{"formula": "TaP2Se6", "sg": "R3", "xc": "r2SCAN+rVV10", "mean Bader charge (Ta) [e]": 1.83, "mean Bader charge (P) [e]": 0.37, "mean Bader charge (Se) [e]": -0.43}
{"formula": "Ti3Sb2", "sg": "#62", "xc": "r²SCAN", "mean Bader charge (Ti) [e]": 1.05, "mean Bader charge (Sb) [e]": -1.57}
{"formula": "Tl6IBr5", "sg": "#12", "xc": "r2SCAN+rVV10", "mean Bader charge (Tl) [e]": 0.66, "mean Bader charge (I) [e]": -0.58, "mean Bader charge (Br) [e]": -0.67}
{"formula": "YbCuAs2", "sg": "#129", "xc": "r²SCAN", "mean Bader charge (Yb) [e]": 1.50, "mean Bader charge (Cu) [e]": 0.10, "mean Bader charge (As) [e]": -0.80}
{"formula": "Tl2Ca3Cl8", "sg": "#12", "xc": "r2SCAN+rVV10", "mean Bader charge (Tl) [e]": 0.78, "mean Bader charge (Ca) [e]": 1.59, "mean Bader charge (Cl) [e]": -0.79}
{"formula": "C6H9N3O5", "sg": "P-1", "xc": "r2SCAN+rVV10", "mean Bader charge (C) [e]": 1.06, "mean Bader charge (H) [e]": 0.43, "mean Bader charge (O) [e]": -1.25, "mean Bader charge (N) [e]": -1.33}
{"formula": "delafossite CuCoO2", "sg": "R-3m", "xc": "r2SCAN+U", "mean Bader charge (Cu) [e]": 0.61, "mean Bader charge (Co) [e]": 1.50, "mean Bader charge (O) [e]": -1.05}
{"formula": "CsLi2TlBr6", "sg": "#1", "xc": "r2SCAN+rVV10", "mean Bader charge (Cs) [e]": 0.87, "mean Bader charge (Li) [e]": 0.90, "mean Bader charge (Tl) [e]": 1.16, "mean Bader charge (Br) [e]": -0.64}
{"formula": "MgTaVO6", "sg": "#102", "xc": "r²SCAN", "mean Bader charge (Mg) [e]": 1.77, "mean Bader charge (Ta) [e]": 3.04, "mean Bader charge (V) [e]": 2.43, "mean Bader charge (O) [e]": -1.20}
{"formula": "Mn2GaAl", "sg": "Pmmm", "xc": "r²SCAN", "mean Bader charge (Mn) [e]": -0.06, "mean Bader charge (Ga) [e]": -0.52, "mean Bader charge (Al) [e]": 0.64}
{"formula": "Ti2SnP", "sg": "#160", "xc": "r²SCAN", "mean Bader charge (Ti) [e]": 1.30, "mean Bader charge (Sn) [e]": -0.86, "mean Bader charge (P) [e]": -1.74}
{"formula": "MnP4O11", "sg": "P21/c", "xc": "r2SCAN+U", "mean Bader charge (Mn) [e]": 1.68, "mean Bader charge (P) [e]": 3.88, "mean Bader charge (O) [e]": -1.56}
{"formula": "12R-Rb2LiFeF6", "sg": "#166", "xc": "r2SCAN+U", "mean Bader charge (Rb) [e]": 0.91, "mean Bader charge (Li) [e]": 0.92, "mean Bader charge (Fe) [e]": 2.11, "mean Bader charge (F) [e]": -0.81}
{"formula": "Sr2RhZn3Ga4", "sg": "P-4m2", "xc": "r²SCAN", "mean Bader charge (Sr) [e]": 1.38, "mean Bader charge (Rh) [e]": -0.89, "mean Bader charge (Zn) [e]": -0.28, "mean Bader charge (Ga) [e]": -0.26}
{"formula": "C1b MnCoSb", "xc": "r²SCAN", "mean Bader charge (Mn) [e]": 0.72, "mean Bader charge (Co) [e]": -0.55, "mean Bader charge (Sb) [e]": -0.18}
{"formula": "InTaO3", "sg": "#12", "xc": "r²SCAN", "mean Bader charge (In) [e]": 0.80, "mean Bader charge (Ta) [e]": 3.01, "mean Bader charge (O) [e]": -1.27}
{"formula": "KLiAgPS4", "sg": "I-4", "xc": "r²SCAN", "mean Bader charge (K) [e]": 0.83, "mean Bader charge (Li) [e]": 0.90, "mean Bader charge (Ag) [e]": 0.44, "mean Bader charge (P) [e]": 1.56, "mean Bader charge (S) [e]": -0.93}
{"formula": "MnFe2(PO4)3", "sg": "#15", "xc": "r2SCAN+U", "mean Bader charge (Mn) [e]": 1.94, "mean Bader charge (Fe) [e]": 2.05, "mean Bader charge (P) [e]": 3.90, "mean Bader charge (O) [e]": -1.48}
{"formula": "Sc4Pt5In", "sg": "P4/mmm", "xc": "r²SCAN", "mean Bader charge (Sc) [e]": 1.69, "mean Bader charge (Pt) [e]": -1.51, "mean Bader charge (In) [e]": 0.76}
{"formula": "C20H12Cd3N2O12", "sg": "#2", "xc": "r2SCAN+rVV10", "mean Bader charge (N) [e]": -1.20, "mean Bader charge (H) [e]": 0.16, "mean Bader charge (Cd) [e]": 1.40, "mean Bader charge (C) [e]": 0.57, "mean Bader charge (O) [e]": -1.26}
{"formula": "AgV2(P2O7)2", "sg": "#2", "xc": "r2SCAN+U", "mean Bader charge (Ag) [e]": 0.77, "mean Bader charge (V) [e]": 2.22, "mean Bader charge (P) [e]": 3.89, "mean Bader charge (O) [e]": -1.48}
{"formula": "ordered Ta0.5Nb0.5Mo7", "sg": "#65", "xc": "r²SCAN", "mean Bader charge (Ta) [e]": 0.60, "mean Bader charge (Nb) [e]": 0.69, "mean Bader charge (Mo) [e]": -0.09}
{"formula": "Mg14FeAlO16", "sg": "#47", "xc": "r2SCAN+U", "mean Bader charge (Mg) [e]": 1.74, "mean Bader charge (Fe) [e]": 0.74, "mean Bader charge (Al) [e]": 2.57, "mean Bader charge (O) [e]": -1.73}
{"formula": "Sc6Ir7Al16", "sg": "Fm-3m", "xc": "r²SCAN", "mean Bader charge (Sc) [e]": 1.45, "mean Bader charge (Ir) [e]": -5.20, "mean Bader charge (Al) [e]": 1.73}